DFT-r2SCAN run on Ca2Au15Bi2 [R-3m] finished: L* = 84, a* coordinate in CIELAB color space = -1, CIELAB yellow-blue coordinate b* = 8, C* = 8
r2SCAN+rVV10 run on YMnInTe3 [P21/m] finished: distance to the convex hull = 33 meV/atom, cohesive energy = 3.93 eV/atom, density ρ = 5.39 g/cm3, DFT+SOC formation energy = -0.921 eV/atom
DFT-r2SCAN run on La2CuAu3Ga4 [P-4m2] finished: shortest Au–Ga bond length = 2.55 angstrom, shortest Cu–Ga bond length = 2.55 angstrom, shortest La–Au bond length = 3.36 angstrom
DFT-r2SCAN run on Sr8MgIn2 [Immm] finished: DOS(E_F) = 0.49 per eV per atom
r2SCAN+rVV10 run on Cs4Rb3AgCl8 [C2/m] finished: hole effective mass along b = 5.1 m_e, m_h* (∥ c) = 5.7 m_e
DFT-r2SCAN run on MoCr [Pm-3m] finished: R(450 nm) = 58 %, R(550 nm) = 61 %, R(633 nm) = 61 %, R(650 nm) = 61 %
r2SCAN+rVV10 run on La8As4PSe3 [R-3m] finished: average interband ε₂ between 800 and 2500 nm = 0.40
DFT-r2SCAN run on BaAl4 [I4/mmm] finished: average Bader volume of Ba = 26.7 Å^3, average Bader volume of Al = 22.9 Å^3
DFT-r2SCAN run on Li2MgPdF6 [P1] finished: VB1–VB2 splitting = 0.45 eV
DFT-r2SCAN run on BaSr2Ag6 [P6/mmm] finished: ρ × λ (worst axis) = 27.5 ×10⁻¹⁶ Ω m²
DFT-r2SCAN run on V2CrPt9 [P4/mmm] finished: B_0 = 250 GPa
DFT-r2SCAN run on Sc3Ni2Rh [P4/mmm] finished: unscreened Drude plasma energy = 5.49 eV, lowest bare plasma energy over all polarisations = 5.12 eV, lowest plasmon excitation energy = 12.72 eV, −Re(ε)/Im(ε) at a wavelength of 633 nm = 0.38, fraction of incident sunlight absorbed by an opaque specimen = 41 %, visible light transmittance of a 10 nm film = 50 %
r2SCAN+rVV10 run on TiSnSe3 [P21/m] finished: ρ × λ (worst axis) = 251 ×10⁻¹⁶ Ω m²
DFT-r2SCAN run on Y3FeAlS7 [P63] finished: net magnetic moment μ = 0.00 μB/atom
DFT-r2SCAN run on Mn2Au [I4/mmm] finished: volume-specific absorption cross-section σ_abs/V of a small sphere in H₂O (400–700 nm) = 12 μm²/μm³, volume-specific absorption cross-section σ_abs/V of a small sphere in H₂O (700–1350 nm) = 6.6 μm²/μm³
r2SCAN+U run on Ti6VO12 [P-1] finished: B_0 = 205 GPa
DFT-r2SCAN run on ordered HfIn0.5Al0.5 [P4/mmm] finished: DOS(E_F) = 0.60 per eV per atom
DFT-r2SCAN run on La2Pt4ZnAl3 [P-4m2] finished: computed VBM–CBM gap = 0.00 eV
DFT-r2SCAN run on TaVIr2Ge2 [Pm] finished: average Bader volume of Ta = 14.0 Å^3, average Bader volume of V = 10.6 Å^3, average Bader volume of Ir = 22.6 Å^3, average Bader volume of Ge = 16.3 Å^3
r2SCAN shifted to the HSE06 gap run on Na3TcF8 [Pm-3m] finished: refractive index extrapolated to infinite wavelength = 1.61, high-frequency dielectric constant = 2.61, optical constant n at 589 nm = 1.64, Abbe's number = 34, direct absorption onset at α = 1 μm⁻¹ = 4.25 eV, computed E_onset − E_g = 0.01 eV
DFT-r2SCAN run on NaErSe2 [R-3m] finished: principal component of the electric field gradient at the sodium site = -0.141 ×10²¹ V/m², electric field gradient asymmetry η at the sodium nucleus = 0.00, magnitude of the Na quadrupole coupling constant = 0.354 MHz, highest Na NQR frequency = 0.177 MHz, principal component of the electric field gradient at the selenium site = -0.044 ×10²¹ V/m², electric field gradient asymmetry η at the selenium nucleus = 0.00
r2SCAN+U+rVV10 run on Rb3Tl3CuCl8 [C2/m] finished: average Bader volume of Rb = 27.7 Å^3, average Bader volume of Tl = 32.8 Å^3, average Bader volume of Cu = 11.1 Å^3, average Bader volume of Cl = 32.6 Å^3
DFT-r2SCAN run on Ca4PdN2 [Cmcm] finished: average Bader charge of Ca = 1.37 e, average Bader charge of Pd = -1.51 e, average Bader charge of N = -1.99 e
DFT-r2SCAN run on La6Ag5In [Cmmm] finished: unscreened Drude plasma energy = 3.23 eV, lowest plasmon excitation energy = 10.94 eV, −Re(ε)/Im(ε) at a wavelength of 633 nm = 0.32, fraction of incident sunlight absorbed by an opaque specimen = 41 %, visible light transmittance of a 10 nm film = 33 %, width of the hyperbolic region = 0.00 eV
r2SCAN+rVV10 run on C8H4FN3O3 [P-1] finished: electron effective mass = 6.60 m_e
r2SCAN+rVV10 run on TlCuThSe3 [Cmcm] finished: electron effective mass = 1.20 m_e
DFT-r2SCAN run on Cu6Ga [R-3] finished: volume-specific absorption cross-section σ_abs/V of a small sphere in H₂O (400–700 nm) = 29 μm²/μm³, volume-specific absorption cross-section σ_abs/V of a small sphere in H₂O (700–1350 nm) = 1.4 μm²/μm³
r2SCAN+rVV10 run on K2Sc2USe6 [C2/m] finished: electron effective mass = 15.00 m_e
r2SCAN+rVV10 shifted to the HSE06 gap run on Cs2Rb3KCl6 [C2/m] finished: refractive index extrapolated to infinite wavelength = 1.56, high-frequency dielectric constant = 2.42, optical constant n at 589 nm = 1.57, double refraction at long wavelengths = 0.001, 589 nm birefringence = 0.001, Abbe's number = 50
DFT-r2SCAN run on Hf3Au5 [P4/mmm] finished: DOS(E_F) = 0.45 per eV per atom
DFT-r2SCAN run on Li2CdZnF6 [R3] finished: in-plane electron effective mass m*_ab = 0.56 m_e, electron mass parallel to the c-axis = 0.54 m_e
DFT-r2SCAN run on PdIn2 [Fddd] finished: average Bader charge of Pd = -0.73 e, average Bader charge of In = 0.36 e